Computed values

- alpha-magnesium chloride (R-3m), strained +1.8% in shear between [1-100] and [11-20]: PBEsol+D3 theoretical smallest direct gap 5.437 eV [expt.: unstrained MgCl2 (R-3m): band gap = 9.2 eV]